Computed values

## Ga₈N₃P₃Sb₂ (space group Cm, #8), substitutional Fe on the Ga site (Fe_Ga) (site 3 of 8), dopant: Fe, 6.25%
HSE results
density of states N(E) averaged over approximately EF ± 0.4 eV: 0.052 states/eV per atom
spin polarization near EF: 5.75 %
net spin magnetisation per cell: 3.907 μ_B
maximum spin magnetic moment on a single atom: 3.372 μ_B

## Pb₃Sn₃S₂Se₄ (space group P3̄m1, #164), (101̄0) face, t_film = 7.3 Å
HSE results
theoretical Eg (direct): 1.246 eV

## Cd2Sn2PAs3 (space group C2), Ga substituting for Cd, 1 in 8
HSE results
theoretical maximum gap around the Fermi energy: 0.235 eV
theoretical energy of the lowest unoccupied state relative to the highest occupied state: 0.000 eV

## lanthanum rhodium phosphide LaRhP (space group I4₁md, #109)
GGA-PBEsol results
cell volume per atom: 20 Å³/atom

## U₂O₂Te (space group I4/mmm, #139), (101) face, t_film = 7.4 Å
r²SCAN results
ionisation energy: 2.5 eV

## rubidium sodium gold oxide RbNa₂AuO₂ (space group Pnnm, #58), (010) face, t_film = 10.1 Å
PET-OMat-S (machine-learned potential) results
surface formation energy: 0.4 J/m²

## stannite Cu₂HgSiTe₄, substitutional Sn on the Te site (Sn_Te), 1 out of 16
vdW-DF3-opt2 results
theoretical energy of the lowest unoccupied state relative to the highest occupied state: 0.000 eV

## Mg₃Ru₂PtSn₃ intermetallic (space group P6̄2m, #189), (101̄0) face, t_film = 19.4 Å
GGA-PBEsol results
theoretical Eg: 0.0 eV

## HgZnSSe (space group P2221)
Stillinger-Weber (force field) results
GH: 26.11 GPa
E_VRH: 69.67 GPa
νH: 0.334

## tantalum tungsten molybdenum sulfide TaW₂MoS₈ (space group Cm, #8)
rVV10 results
remark: doubtful: it relaxed to a cell whose proportions differ from the given one's by over 8%
density of states N(E) averaged over approximately EF ± 0.4 eV: 0.276 states/eV per atom

## Al₂NP (space group Pmc2₁, #26)
GGA-PBEsol results
theoretical maximum gap around the Fermi energy: 0.476 eV
theoretical energy of the lowest unoccupied state relative to the highest occupied state: 0.476 eV

## IrSn intermetallic (space group P3̄m1, #164), substitutional Co on the Ir site (Co_Ir), 1 out of 18
HSE results
remark: doubtful: it includes the strain energy of another functional's geometry
substitution energy E_sub: 1.3 eV

## barium hafnium molybdenum oxide Ba₂HfMoO₆ (space group Fm3̄m, #225), substitutional K on the Ba site (K_Ba), 1 out of 8
r²SCAN results
remark: doubtful
substitution energy E_sub: 2.1 eV

## RbGaSbH (space group P3m1, #156)
HISS results
theoretical Eg (direct): 1.653 eV

## RbNiBr3 (space group P63/mmc), (11-20) surface, 10.9 Å film
HSE results
remark: not the ground state
theoretical Eg: 2.9 eV

## La₆Sn₂Te₃S (space group P1̄, #2), substitutional Hf on the La site (Hf_La) (next to 2 S, 1 Sn and 3 Te), 1 out of 18
GGA-PBEsol results
density of states N(E) averaged over approximately EF ± 0.4 eV: 0.452 states/eV per atom